* Li3Tl in Fm-3m, #225, neutral O interstitial, supercell size: 32 atoms: r2SCAN largest shift of a host atom 0.584 Å
* Zr6CN in P-31c, neutral N interstitial, 32-atom cell: r2SCAN largest shift of a host atom 0.111 Å
* Tl4ZrTe4 in C2/m, #12, neutral O interstitial, supercell size: 27 atoms: r2SCAN largest shift of a host atom 1.036 Å
* InGa7Te2Se6 in P3m1, neutral H interstitial, 48-atom cell: r2SCAN+D3(BJ) largest shift of a host atom 0.398 Å
* Au4In2Sb in P21/m, #11, neutral interstitial In, supercell size: 28 atoms: r2SCAN largest shift of a host atom 0.790 Å
* La3Zn8In3 in C2/m, #12, neutral O interstitial, supercell size: 28 atoms: r2SCAN largest shift of a host atom 0.209 Å
* Mg2Cd2S3Se in Cm, #8, neutral interstitial Mg, supercell size: 32 atoms: r2SCAN largest shift of a host atom 0.861 Å
* BeO in P63/m, #176, neutral H interstitial, supercell size: 36 atoms: HSE06 largest shift of a host atom 0.012 Å
* Ga3NAs2 in C2221, #20, neutral vacancy on the Ga sublattice (next to 1 N), supercell size: 24 atoms: r2SCAN largest shift of a host atom 1.169 Å
* YCo3 in C2/m, #12, neutral N interstitial, supercell size: 36 atoms: PBEsol largest shift of a host atom 0.236 Å
* Pb5SnS5Te in P3m1, #156, neutral Li interstitial, supercell size: 36 atoms: r2SCAN+rVV10 largest shift of a host atom 0.209 Å
* La3CuN3 in P4/mmm, #123, neutral H interstitial, supercell size: 28 atoms: r2SCAN largest shift of a host atom 0.082 Å
* Ba2IrO6 in Fm-3m, #225, neutral interstitial Ba, supercell size: 72 atoms: r2SCAN largest shift of a host atom 1.319 Å
* CaLa9Y2 in P4/mmm, #123, neutral interstitial Ca, supercell size: 24 atoms: r2SCAN largest shift of a host atom 3.033 Å
* K3TeH in Pm-3m, #221, neutral interstitial H, supercell size: 40 atoms: r2SCAN largest shift of a host atom 0.144 Å
* Y5ScSb6 in C2/m, #12, neutral interstitial Sb, supercell size: 36 atoms: r2SCAN largest shift of a host atom 0.864 Å